First-principles data

DFT-r2SCAN predicts that CsTiF5 in Immm has an electron mass (along a) of 1.8 m_e and an electron mass (along b) of 32 m_e. DFT-r2SCAN gives CaCO3 in P-1, no. 2 an electron mass (at 29° from the normal to the ab plane) of 1.4 m_e, an electron mass (at 34° from a) of 1.6 m_e and an electron mass (at 39° from b) of 2.2 m_e. r2SCAN+rVV10 gives C12H12CuN4O4 in C2/c an electron mass (at 4° from c) of 8.1 m_e and an electron mass (at 4° from the normal to the bc plane) of 50 m_e. DFT-r2SCAN predicts that MgTi2O5 in P2_1, no. 4 has an electron mass (at 20° from the normal to the ab plane) of 1.1 m_e, an electron mass (along b) of 7.3 m_e and an electron mass (at 20° from a) of 28 m_e. DFT-r2SCAN gives Lu4Zr3O12 in P-1, no. 2 an electron mass (at 34° from the normal to the ac plane) of 1.3 m_e, an electron mass (at 42° from c) of 1.7 m_e and an electron mass (at 18° from a) of 6.0 m_e. r2SCAN+rVV10 predicts that TcBr4 in P2/c, no. 13 has an electron mass (along c) of 1.1 m_e, an electron mass (along b) of 13 m_e and an electron mass (normal to the bc plane) of 22 m_e. DFT-r2SCAN predicts that NaAg2GaF8 in C2/m, no. 12 has an electron mass (along [101]) of 6.0 m_e, an electron mass (along b) of 13 m_e and an electron mass (at 3° from [10−1]) of 40 m_e. DFT-r2SCAN gives LiTaO3 in Pnma, no. 62 an electron mass (along b) of 0.82 m_e, an electron mass (along c) of 1.3 m_e and an electron mass (along a) of 1.4 m_e.